Calculated properties

compound, symmetry, case, experiment, theory, result
AgPt6Sc, #123, (001) in-plane biaxial strain of +0.8%, -, r2SCAN-L, cell volume per atom 16.2 A^3/atom
Mg3S4Se2Zn3, #156, -, -, PET-OMAD-S (machine-learned potential), bulk modulus 60 GPa
Co4Cr3Fe, #10, -, -, GGA-PBEsol, DOS within ~0.4 eV of E_F 1.075 states/eV per atom; ΔE relative to the Fmm2 configuration 6.477 meV per atom
CrLi2NaO4, #121, -, -, MACE-MPA-0 (machine-learned potential), single-crystal elastic constant C44 35.94 GPa; Voigt-Reuss-Hill Poisson ratio ν_VRH 0.319; polycrystalline longitudinal sound velocity 5.385 km s⁻¹; transverse sound velocity v_t of the polycrystalline aggregate 2.777 km s⁻¹; Debye temperature Θ_D from the average sound velocity 406.1 K
L10 FeNi, #123, [001] axis strained uniaxially by +2.4%, "unstrained Fe0.5Ni0.5 (alloy, Fm-3m): ordered moment 2.6 μB (for Fe, neutron diffraction and magnetometry)", WC, DOS within ~0.2 eV of E_F 0.644 states/eV per atom; mean Fermi speed 4.471 10⁵ m/s; spin polarisation near the Fermi level -24.63 %; max. atomic spin moment m_s 2.523 μB
C10H14MgN4O8, #2, (001) in-plane biaxial strain of -0.75%, -, HSE06+D3, computed smallest direct gap 4.818 eV
NaAlAsH, P63mc, -, -, HSE, computed electronic band gap 2.79 eV
Ag2BaSe2SnTe2, #42, -, -, r²SCAN, cell volume per atom 31.4 A^3/atom